First-principles data

crystal & symmetry & functional & remark & calculated band gap with spin-orbit coupling [eV] \\
\hline
HfV$_6$Sn$_4$ & R$\bar{3}$m & r²SCAN & - & 0.00 \\
Y$_6$CuAu$_5$ & Cmmm & r²SCAN & - & 0.00 \\
RhPdBi6 & C2/m & r²SCAN+rVV10 & - & 0.00 \\
Sc$_2$TeSe & R3m & HSE & - & 0.00 \\
PrRuSn & Pnma & r²SCAN & 4f levels left out & 0.00 \\
ScHf2Pd3 & Imma & r²SCAN & - & 0.00 \\
Cs$_2$HgU$_3$S$_8$ & Cm & r²SCAN+rVV10 & - & 0.00 \\
Ba$_4$Sn$_2$O & P2$_1$/m & HSE & - & 0.00 \\
Ca$_2$NpN$_3$ & C2/m & r²SCAN & - & 0.00 \\
Sc$_2$IrSi$_2$ & P4/mbm & r²SCAN & - & 0.00 \\
Ba$_2$SnAs$_2$ & P4/mbm & HSE & - & 0.00 \\
Hf$_4$AsP$_3$ & R$\bar{3}$m & r²SCAN & - & 0.00 \\
SrPt$_2$InGe & P2$_1$/m & r²SCAN & - & 0.00 \\
YAuSn & P6$_3$mc & HSE & - & 0.00 \\
Ti$_3$MnPt$_{12}$ & P4/mmm & r²SCAN & - & 0.00 \\
YRh$_2$Pt$_3$ & Cmmm & r²SCAN & - & 0.00 \\